Calculated properties

| Crystal | Space group | System | Method | Remark | Result |
|---|---|---|---|---|---|
| In4Te3 (tetraindium tritelluride) | R-3m | - | DFT (PBEsol) | without LO-TO splitting | ω_max(Γ) 121 cm⁻¹ |
| Ta4ZnPd5 | Cmmm | - | PET-OMat-S (machine-learned potential) | - | Hill shear modulus 51.72 GPa; VRH Young's modulus 141.1 GPa; ν_VRH 0.364; longitudinal acoustic velocity (polycrystalline average) 4.215 km s⁻¹; shear sound speed (polycrystalline) 1.950 km s⁻¹; Debye temperature from elastic constants 258.8 K |
| In2GaP3 | I-4m2 | - | LDA (VWN) | - | calculated VBM–CBM gap 0.57 eV |
| Ti4TaV3Mn2 | Amm2 | - | DFT (PBEsol) | - | calculated VBM–CBM gap 0.00 eV |
| BaRh2GeAs | I4mm | +3% biaxial strain in the (001) plane | DFT (PBEsol) | - | calculated VBM–CBM gap 0.00 eV |
| Zn2BN2Cl | C2/c | - | DFT (PBEsol) | - | lowest ω_opt(Γ) (< 0 if imaginary) 66.83 cm⁻¹; direction-averaged optical dielectric constant 4.469; mean long-wavelength refractive index 2.114 |
| Nb6CN5 | R32 | - | PET-OMat-S (machine-learned potential) | - | ΔEf -1.03 eV atom⁻¹ |
| ordered Hf0.5Zr0.5O2 | I-4m2 | +0.75% biaxial strain in the (001) plane | DD-r2SCANH | - | calculated minimum direct band gap 6.857 eV |
| K2Li4BiAs | Pmm2 | - | optB88-vdW | - | ΔEf -0.58 eV atom⁻¹ |
| TiIrPt2 | P4/mmm | - | SCAN | - | D(E) averaged from about 0.2 eV below to about 0.2 eV above EF 0.485 states/eV per atom; average band velocity magnitude at EF 4.651 10⁵ m/s |
| TiSiO4 (titanium orthosilicate) | I-4m2 | - | DFT (PBEsol) | - | ΔEf -2.89 eV atom⁻¹ |
| As2Se3 | C2/m | - | r2SCAN+D3(BJ) | - | lowest ω_opt(Γ) (< 0 if imaginary) 45.21 cm⁻¹ |
| LaPd2As2 | Fmmm | - | DFT (PBEsol) | - | K0 119 GPa |
| TiNbZn2 | P4/mmm | +2% uniaxial strain along [100] | HSE06 hybrid DFT | - | lowest ω_opt(Γ) (< 0 if imaginary) 156.1 cm⁻¹ |
| ordered Sc0.5In0.5N | R-3m | +0.75% biaxial strain in the (0001) plane | DFT (PBEsol) | - | E_strain 1.756 meV atom⁻¹; direction-averaged in-plane stress σip (positive for tension) 3.206 GPa |
| KMgZnBO3Br2 | R3 | - | HSE06 hybrid DFT | - | calculated VBM–CBM gap 5.55 eV |
| MoGaOCl4 | C2 | - | r2SCAN+rVV10 | - | theoretical density 3.385 g/cm^3; average distance from each atom to its closest neighbor 2.234 Å; unit-cell edge length a 11.93 Å; cell length b 3.996 Å; c 7.000 Å; lattice angle β of the conventional cell 107.9 ° |
| PtSi2 | Fm-3m | - | DFT-LDA | - | volume 15.6 Å^3/atom |
| RbIrSe2 | P-3m1 | - | r2SCAN meta-GGA | - | lowest ω_opt(Γ) (< 0 if imaginary) 68.35 cm⁻¹; average lattice thermal conductivity at room temperature 9.043 W/mK; lattice thermal conductivity perpendicular to the c axis at room temperature 12.19 W/mK; lattice thermal conductivity parallel to c (300 K) 2.758 W/mK; Tr(κL)/3 at room temperature with zero isotopic mass variance 9.335 W/mK |
| InScO3 | Imma | - | HSE06 hybrid DFT | - | calculated VBM–CBM gap 2.99 eV |
| GeSi5C5Sn | P3m1 | - | r2SCAN meta-GGA | - | lowest ω_opt(Γ) (< 0 if imaginary) 77.56 cm⁻¹ |
| Ta2CrTiMn2 | C2/m | - | PBEsol+DMFT | - | maximum PM-phase persistent d-shell moment 0.825 μ_B; largest instantaneous d-electron local moment 2.206 μ_B; mass enhancement m*/m 1.651 |
| YSc2InN4 | I4/mmm | - | r2SCAN meta-GGA | - | ΔEf -1.52 eV atom⁻¹ |
| WPd2Ag | P4/mmm | - | r2SCAN meta-GGA | - | unit-cell edge length a 2.783 Å; c 8.020 Å; theoretical density 13.48 g/cm^3; average distance from each atom to its closest neighbor 2.747 Å |